Calculated properties

With optB88-vdW//r2SCAN+rVV10, we obtain for butylsilane adsorbed on amorphous Al2O3 surface with an OH density of 7.2 nm⁻² (1.11 nm² surface unit cell) (remark: not checked against measurements; includes a surface proton's move; one patch of a glass that a learned potential made; the slab has a lower form) a molecular ΔE_ads (negative for binding) of -0.92 eV.

With RPBE//rev-vdW-DF2, we obtain for the dissociation of adsorbed CH3CHCH into adsorbed CH3CCH and H on Mo(110) (remark: no saddle, as the path falls straight to the products; the top lies below the separated reactants or products) an activation energy along the proposed path, from the adsorbed reactant of -0.03 eV.

With LAK on r2SCAN geometries, we obtain for an O atom (bonded to 1 In, 1 Ga and 2 Zn at 1.84 to 2.38 Å) in amorphous In-Ga-Zn oxide (In:Ga:Zn = 2:1:3) (defect-free, quenched sample 2) (remark: such values missed their lab check; a learned potential made the glass) a ¹⁷O quadrupole coupling constant (C_Q) of 2.00 MHz.

With HSE, we obtain for Si on the N site in β-Si3N4 (P63/m) (N site type: 3 × Si at mean 1.73 Å, spin polarization 0 μB at q = +1 and 1 μB at q = 0) (remark: one charge is never the lowest (negative U)) a mass-weighted displacement ΔQ between charge states +1 and 0 of 3.51 amu^½ Å and a maximum displacement of any atom between the q = +1 and q = 0 geometries of 0.57 Å.

Calculations on the reaction O-ZrCl3* + H2O + H2O → O-ZrCl2(OH)* + HCl + H2O (co-reactant's ligand exchange; following O-H* + ZrCl4 → O-ZrCl3* + HCl; the grafted Zr is bonded to one O and one OH of the surface) on α-cristobalite SiO2(101) with 4.9 single silanols per nm² (1.63 nm² cell) with r2SCAN+rVV10 yield a d(H–O) at the TS (bond formed) of 0.98 Å, a d(H–Cl) at the TS (bond formed) of 1.45 Å, a d(Zr–O) at the TS (bond formed) of 1.96 Å, a TS bond length of the shorter of the two O–H bonds that are cleaved of 1.33 Å, a TS bond length of the longer of the two O–H bonds that are cleaved of 1.91 Å and a TS bond length of the Zr–Cl bond that is cleaved of 3.45 Å.

Calculations on [VOCl2(H2O)3]⁰(aq) (distorted octahedral, S = 1/2) with ωB97M-V/SMD//B3LYP-D4 with no outer waters yield an ε_HOMO of -9.674 eV, an E(LUMO) (may correspond to a diffuse state) of 0.223 eV, a Gibbs energy of solvation in a continuum solvent of -129.5 kJ/mol and a dipole moment of 9.66 D.

With B2GP-PLYP-D3(BJ)//ωB97X-D3(BJ), we obtain for the gas-phase dissociation GeF4(NCMe) → GeF3(NCMe) + F (NCMe: acetonitrile) (remark: not checked against measurements) a dissociation energy at 0 K of 5.27 eV.

With ωB97M-V/SMD//B3LYP-D4, we obtain for the rupture of the Si–N linkage upon H2F3⁻ attack on Si(NH2)2F–NHSiH3 (a molecular model of silicon nitride) in aqueous media (3 extra explicit H2O, [etchant] = 1 M, associative pathway) (remark: this method missed its lab check; probably overstates the barrier, as another protonated group would leave first; ωB97M-V's Si-N barriers are far below those from measured etch rates) a ΔE‡_elec(gas) contribution to ΔG‡ (25 °C) of 40.3 kJ/mol, a continuum solvation contribution to the Gibbs energy of activation at 25 °C of 16.2 kJ/mol, a ΔZPE‡ at 25 °C of -9.9 kJ/mol, a thermal contribution to the activation enthalpy (excluding zero-point energy) at 25 °C of 1.9 kJ/mol and an entropy correction (-TΔS) to the Gibbs activation energy at 25 °C of -5.9 kJ/mol.

Calculations on lone copper adatom on suspended monolayer 1H-WS2 with one oxygen dopant replacing an S atom of the upper face (initial adsorption site, atom arriving from below) with r2SCAN+rVV10 yield an atoms-in-molecules (AIM) charge on Cu of 0.36 e, a Hirshfeld magnetic moment of Cu of 0.39 μ_B, a M_tot of 1 μ_B, a nearest-neighbour Cu–S distance of 2.25 Å and a nearest-neighbour Cu–W distance of 2.84 Å.

With optB88-vdW//r2SCAN+rVV10, we obtain for the reaction [C5H14NSi]* + HfCpCl3 → Cl* + [C5H14NSi]Hf(C5H5)Cl2* (HfCpCl3 = trichloro(cyclopentadienyl)hafnium) at a full inhibitor layer of (dimethylamino)trimethylsilane (bound by SiMe3(NMe2) → SiC5H14N* + ½ H2; 1.9 per nm²) on bare Ru(0001) (1.57 nm² cell) (remark: not checked against measurements) a reaction energy with the products still adsorbed, referenced to the separated reactants of -0.11 eV.

Calculations on the reaction O-H* + Ru(tmm)(CO)3 → O-Ru(CO)3(tmm·H)* (Ru(tmm)(CO)3 = tricarbonyl(trimethylenemethane)ruthenium) at a full inhibitor layer of acetylacetone (enol) (bound by Hacac + OH* → C5H7O2* + H2O; 3.0 per nm²), less one molecule per cell, on hydroxylated monoclinic ZrO2(-111) facet bearing 4.5 bridging OH groups per square nanometer (1.33 nm² surface unit cell) with optB88-vdW//r2SCAN+rVV10 (remark: not checked against measurements; the reference layer relaxed to a lower form) yield a transition-state energy referenced to the reactants at infinite separation of 0.75 eV, a reaction barrier from the adsorbed state of 1.51 eV, an inhibitor-induced shift in transition-state energy (inhibited minus uninhibited surface, each at its best site) of 0.62 eV and a reaction energy with the products still adsorbed, referenced to the separated reactants of 0.03 eV.

With r²SCAN, we obtain for an unsupported (111) film with a thickness of 1.78 nm, made of Ir (Fm-3m) (8 atomic layers thick, top surface covered by an ordered fluorine overlayer at 7.8 atoms nm⁻²) an electronic density of states D(EF) per atom of the conducting material of 0.869 states/(eV atom).